Calculated properties

Compound & Space group & Case & Theory & Remark & Result \\
\hline
hcp copper & - & - & GGA-PBEsol & - & density of states within about 0.2 eV of the Fermi level 0.322 states/eV per atom \\
SnSi7C8 & Pm & +1.5% biaxial strain in the (001) plane & GGA-PBE & doubtful: the result may have an error that comes from the set-up or the analysis & electron effective mass 0.35 m_e \\